Calculated properties

Formula, Symmetry, System, Theory, Remark, Result
SnAlCuS4, Imma, absolute temperature 300 K, r2SCAN, -, 50% quantile of the κ_L-weighted phonon frequency distribution 45 cm-1; 90% quantile of the κ_L-weighted phonon frequency distribution 123 cm-1
BeZn2O3, Imm2, absolute temperature 300 K, r2SCAN, -, cutoff frequency for 50% of the phonon heat transport in 100 nm grains 109 cm-1; cutoff frequency for 90% of the phonon heat transport in 100 nm grains 322 cm-1
CsCN7, P212121, -, r2SCAN, -, frequency of the highest polar LO mode 2254 cm-1
PtZnBa3O6, R-3c, conduction electrons, r2SCAN + spin-orbit coupling, "The electrons are so heavy that they may hop rather than move in bands, which the calculation assumes", "S (600 K, doping 1e+18 cm⁻³) -836 μV/K; S (600 K, doping 1e+19 cm⁻³) -638 μV/K; S (600 K, doping 1e+20 cm⁻³) -440 μV/K; S (600 K, doping 1e+21 cm⁻³) -242 μV/K"
FeB-type CuLa, -, -, r2SCAN, -, root-mean-square displacement of La along one axis at 0 K 0.042 Å; root-mean-square displacement of Cu along one axis at 0 K 0.052 Å
GaIn2F5, C2/c, -, r2SCAN+rVV10, -, minimum gallium–fluorine bond distance d_min 1.85 Å; minimum indium–fluorine bond distance d_min 2.31 Å
BaMn3P3O12, Imma, absolute temperature 600 K, r2SCAN+U, -, 50% quantile of the κ_L-weighted phonon frequency distribution 55 cm-1; 90% quantile of the κ_L-weighted phonon frequency distribution 325 cm-1
PdPbF4, I4/mcm, -, r2SCAN, -, electron Fröhlich coupling constant 5.26; electron polaron stabilization energy 175 meV; polaronic electron mass 6.6 m0; hole Fröhlich coupling constant 5.71; effective longitudinal optical phonon frequency 31 meV
CuKCs2F6 double perovskite, -, -, r2SCAN and HSE06, -, high-frequency relative permittivity 2.44; ε_ion 3.85; refractive index (RI) 1.56; refractive index anisotropy (Δn) 0.000; below-bandgap Fresnel reflectance 0.048; α_el 13.9 Å³ per formula unit
La3AsS6, Cmc2_1, -, r2SCAN+rVV10 and r2SCAN, signs depend on the cell's orientation, piezoelectric coefficient d15 -3.7 pC/N; piezoelectric coefficient d24 0.1 pC/N; piezoelectric coefficient d31 -1.7 pC/N; piezoelectric coefficient d32 -3.3 pC/N; piezoelectric coefficient d33 12.0 pC/N
TiYO3F, C2/m, -, r2SCAN, -, constant-volume specific heat capacity at 298 K 0.569 J/(g K)
ScP2S6, R3, -, r2SCAN+rVV10, -, average phonon frequency of the Sc atoms 200 cm-1; average phonon frequency of the P atoms 356 cm-1; average phonon frequency of the S atoms 232 cm-1
Na5MoO4N, Cmcm, holes, r2SCAN + spin-orbit coupling, "The holes are so heavy that they may hop rather than move in bands, which the calculation assumes", (PF/τ)_max (300 K) 4.5 ×10¹⁰ W/(m K² s); (PF/τ)_max (600 K) 7.4 ×10¹⁰ W/(m K² s); (PF/τ)_max (900 K) 9.5 ×10¹⁰ W/(m K² s)
HgSbAs, R3m, electrons, r2SCAN + spin-orbit coupling, "The undoped crystal's own electrons and holes change the coefficient by 10 μV/K or more up to 10²¹ per cm³ at 300 K, up to 10²¹ at 600 K and up to 10²¹ at 900 K, and the second set's often at heavier doping and lower temperature too. Those values hang on the overlap, and on giving electrons and holes the same relaxation time. r2SCAN can close a real gap. HSE06 gives these bands no gap", "S (900 K, doping 1e+18 cm⁻³) -48 μV/K; S (900 K, doping 1e+19 cm⁻³) -48 μV/K; S (900 K, doping 1e+20 cm⁻³) -49 μV/K; S (900 K, doping 1e+21 cm⁻³) -54 μV/K"
GeSe2, Ibam, holes, r2SCAN + spin-orbit coupling, "The undoped crystal's own electrons and holes change the coefficient by 10 μV/K or more up to 10¹⁸ per cm³ at 900 K, and the second set's often at heavier doping and lower temperature too. Those values hang on the gap, and on giving electrons and holes the same relaxation time. r2SCAN usually makes a gap too narrow. HSE06 gives these bands a gap of 1.71 eV", (PF/τ)_max (300 K) 14 ×10¹⁰ W/(m K² s); (PF/τ)_max (600 K) 31 ×10¹⁰ W/(m K² s); (PF/τ)_max (900 K) 40 ×10¹⁰ W/(m K² s)
chalcopyrite InAgS2, -, absolute temperature 300 K, r2SCAN, -, lattice thermal conductivity κ_L 0.95 W/m·K; κ_L (isotopically pure) 0.95 W/m·K; lattice thermal conductivity of a polycrystal with 100 nm grains 0.72 W/m·K; thermal diffusivity due to phonons 0.61 mm²/s; isochoric heat capacity per unit volume 1.56 MJ/(m³ K); heat-capacity-weighted phonon–phonon linewidth in per cent of frequency 3.1